Compound, Space group, Case, Theory, Remark, Result
Ca6Cu23, Fm-3m, -, r2SCAN meta-GGA, -, formation enthalpy -0.07 eV atom⁻¹
Tm3Pd2In3, P-62m, (11-21) facet, the study of adsorption in HSE06+D4 (starting from r2SCAN's structures), on one of two sides that nearly tie, HSE06+D4 adsorption energy of hydrogen -0.78 eV; HSE06-D4 adsorption energy of CO -1.24 eV; difference in adsorption energies (H minus CO) at the HSE06-D4 level 0.46 eV
Sr7BeTa32O88, P1, -, r2SCAN meta-GGA, -, magnetic moment 0.00 μB per atom
CoCu10Si, I4/mmm, -, r2SCAN meta-GGA, -, compression modulus 166 GPa